Calculations on a-In-Si-O (In:Si = 5:1) containing an H_i defect (155-atom supercell, sample 1, EF at the CBM, referenced to ½H2) with DD-PBE0 (remark: a learned potential made the glass; the activation energy is too high, to judge by measurements on In-Ga-Zn oxides) yield a ΔEf(min) + ΔEm(long-range) for charge state +1 of 0.34 eV. Calculations on the reaction In-O + NH3 → In-NH2 + H-O of one molecule with one In-O bond in amorphous-phase InGaZnO4 (one typical site: 2.19 Å bond, attacked In with 6 O neighbors, leaving O with 4 In neighbors, angles to the bond 108°, 112° and 139°) with transition-state theory on r2SCAN+rVV10 (remark: not checked against measurements; a learned potential made the glass; may be several orders of magnitude too high; the search is unsure in glasses with a metal; the attacked bond doesn't fully break; no tunnelling or back reaction) yield a decadic logarithm of the rate coefficient in s⁻¹ for a molecule in the site neighbouring the bond at 25 °C of -4.1 and a log10 of the reaction rate per bond in s⁻¹ at 25 °C, in equilibrium with the gas at 1 bar of -33.2. With r2SCAN+rVV10, we obtain for an O atom (in CH3O3S; bonded to S; accepting an H bond from O) of reacted MeSO3H (split into CH3O3S (on Ti) and H (on O)) on anatase TiO2(001) hydroxylated to 4.7 terminal OH groups/nm² (surface coverage 0.78 nm⁻²) (remark: the real surface's full reconstruction is left out; other products may be lower) a bond distance R(O–S) of 1.45 Å, a H···A hydrogen-bond length (accepted from O) of 1.63 Å and a z − z(top heavy atom of the adsorbate-free surface) of 1.5 Å. Calculations on the attack of HCl(aq) that breaks the Si–N bond of Si(NH2)3-N(SiH3)2 (a cluster representing silicon nitride) (direct reaction with 1 M pre-associated etchant without forming an adduct, 3 extra explicit solvent waters) with LC-ωPBE-D3(BJ)/SMD//B3LYP-D4 (remark: this method missed its lab check; the change with temperature is unreliable; another of the molecules may react from a side branch more easily; ωB97M-V's Si-N barriers are far below those from measured etch rates) yield a log10(k_Eyring/s⁻¹) per bond at 80 °C with 1 mol/L pre-associated etchant of 0.3. Calculations on an ordered monolayer of the amine C4H11N (R-NH2 → RNH2*, R = butyl) on adsorbate-free Al(111) surface with rev-vdW-DF2 (remark: this kind of calculation missed its lab check) yield a packing density with the lowest energy per molecule among 3.63, 4.15 and 4.84 of 3.63 molecules/nm². Calculations on the N-C pair (NB–CB) in h-BN (at the measured lattice, charge -1, atom: N with 1 C at 1.28 Å and 1 B at 1.44 Å, 1.3 Å from the defect) with HSE06 ΔSCF on r2SCAN geometries (remark: such values missed their lab check) yield a N 1s binding energy shift with respect to the pristine bulk of -2.22 eV. With HSE06 ΔSCF on r2SCAN+rVV10 geometries, we obtain for a surface O atom (bonded to Zn, and to Si of the adsorbate; accepting an H bond from O; 0.6 Å above the adsorbate-free surface's top heavy atom) beside reacted SiH2Cl2 (split into ClH2Si (on O) and Cl (on Zn)) on hydroxyl-terminated wurtzite ZnO(0001) with bridging OH at a surface density of 5.6 nm⁻² (surface coverage 0.92 nm⁻²) (remark: its lab check passed, but had no case like this; the slab has an unscreened polarization field; the slab's own field lowers the top's lines by roughly 0.2 eV against the substrate's; other products may be lower) an EB(O 1s) (adsorbate-free surface E_vac = 0, calibrated to one experimental line) of 533.86 eV and a ΔBE(O 1s) vs. the substrate peak of 0.75 eV. With rev-vdW-DF2//r2SCAN+rVV10, we obtain for the reaction O-SbI2* + H2O → O-SbI(OH)* + HI (co-reactant's ligand exchange; following O-H* + SbI3 → O-SbI2* + HI; the grafted Sb is bonded to one O of the surface) on silanol-terminated SiO2(101) in the α-cristobalite structure, αOH = 4.9 OH/nm² (single silanols only) (1.63 nm² surface cell) (remark: not checked against measurements) an adsorption energy of the reactant before it reacts (negative values mean binding) of -0.69 eV, a reaction energy ΔE, separated reactants → separated products of 0.61 eV, an E_rxn with the gaseous product still adsorbed, relative to the separated reactants of 0.33 eV and a desorption energy of the gas-phase product of 0.28 eV.